First-principles data

Task: estimate the MACE-MPA-0 (machine-learned potential) result for Pb2Bi2AsPO10 (P1).
Answer: vt (polycrystal) 1.812 km/s and ΘD (elastic) 234.4 K

Task: estimate the r2SCAN+D3(BJ)-ATM result for monoclinic iridium diphosphide(010) (P2_1/c, #14) (t_film = 11.6 Å).
Answer: specific surface energy 2.11 J/m^2